At the ωB97M-V//r²SCAN+rVV10 level, MoCl$_5$ adsorbed on dehydrated a-SiO$_2$ with strained, exposed Si sites and a free OH density of 1.4 nm⁻² (0.69 intact molecules per nm²) (remark: the same calculation in r2SCAN+rVV10 missed its lab check; one small patch, and a learned potential made the glass; the surface is metastable, as it has a lower form; at best metastable, as a reacted form is lower in r2SCAN+rVV10) shows an adsorption energy (negative if bound) of -0.96 eV.